Task: estimate the one-shot HSE06 on r2SCAN+rVV10 orbitals and geometries result for a substrate-free alpha-Al₂O₃ film (R3̄c corundum) with (011̄2) orientation and 8 layers of cations (reference cell for hkl: 4.8 × 4.8 × 13.0 Å, O → NH substitutions per face: 1 per 24 Å²) (remark: not checked against measurements; sensitive to the arrangement of H; the k-mesh can miss a band edge).
Answer: E_vac − E_VBM averaged over both surfaces 6.53 eV, electron affinity averaged over both surfaces 1.44 eV and computed E_gap (counting any surface states) 5.1 eV

Q: What does r2SCAN+rVV10 give for a free-standing (-101) film of 8 cation layers cut from monoclinic (P21/c) ZrO2 (with 3 NH3 taken up on each face per 35 Å² cell) (remark: not checked against measurements; some molecules are loosely bound and turn easily; sensitive to the arrangement of H; the k-mesh can miss a band edge)?
A: The ionization potential (IP) at the face with the higher vacuum level is 4.72 eV and the ionization energy of the surface with the lower vacuum level is 4.24 eV.

Q: What does r2SCAN+rVV10 give for a substrate-free HfO₂ film 6 cation layers thick, cut parallel to the (110) plane of the tetragonal P42/nmc crystal (indexed in a 3.6 × 3.6 × 5.2 Å basis, double-sided HF adsorption, 2 per side per 26 Å² cell) (remark: the same calculation in HSE06 missed its lab check; it may have no barrier to the lower form; sensitive to the arrangement of H; only metastable; the k-mesh can miss a band edge)?
A: The bulk-referenced ionization potential (average of the two surfaces) is 7.47 eV.

Q: What does r2SCAN+rVV10 give for a freestanding (111)-oriented brookite (Pbca) TiO₂ film 3 cation layers thick (hkl relative to a 9.2 Å × 5.4 Å × 5.1 Å cell, unpassivated) (remark: not checked against measurements; the k-mesh can miss a band edge)?
A: The E_vac − E_VBM averaged over both surfaces is 7.60 eV, the electron affinity averaged over both surfaces is 4.62 eV and the computed E_gap (counting any surface states) is 3.0 eV.

Task: estimate the HSE06 on r2SCAN+rVV10 geometries result for a substrate-free Hf₀.₅Zr₀.₅O₂ film 6 cation layers thick, cut parallel to the (001) plane of the tetragonal P42/nmc crystal (3.6 x 3.6 x 5.2 Å reference cell for hkl, interleaved Hf and Zr planes, top and bottom surfaces each with 2 NH₃ adsorbed per 26 Å² cell) (remark: not checked against measurements; it may have no barrier to the lower form; sensitive to the arrangement of H; only metastable; the k-mesh can miss a band edge).
Answer: E_vac − E_VBM averaged over both surfaces 5.04 eV

Q: What does r2SCAN+rVV10 give for a free-standing rutile (P42/mnm) GeO₂(100) slab with 8 cation layers (adsorbate-free) (remark: not checked against measurements; the k-mesh can miss a band edge)?
A: The E_vac − E_VBM averaged over both surfaces is 8.71 eV, the electron affinity averaged over both surfaces is 6.03 eV and the computed E_gap (counting any surface states) is 2.7 eV.

Q: What does one-shot HSE06 on r2SCAN+rVV10 orbitals and geometries give for a free-standing rutile (P42/mnm) SnO₂(101) slab with 4 cation layers (adsorbate-free) (remark: this method missed its lab check; the k-mesh can miss a band edge)?
A: The bulk-referenced ionization potential (average of the two surfaces) is 8.76 eV.

Task: estimate the r2SCAN+rVV10 result for a substrate-free HfO₂ film 6 cation layers thick, cut parallel to the (101) plane of the tetragonal P42/nmc crystal (indexed on a 3.6 × 3.6 × 5.2 Å cell, 1×2 cell, bare, doped with 2 La for Hf and 1 O vacancy per 89 Å² cell, dopants in the middle layers) (remark: not checked against measurements; the doped film is only metastable; the k-mesh can miss a band edge).
Answer: ionization potential (IP) at the face with the higher vacuum level 7.14 eV, ionization energy of the surface with the lower vacuum level 7.04 eV, electron affinity of the surface with the higher vacuum level 2.63 eV, EA (lower-vacuum-level face) 2.53 eV and computed E_gap (counting any surface states) 4.5 eV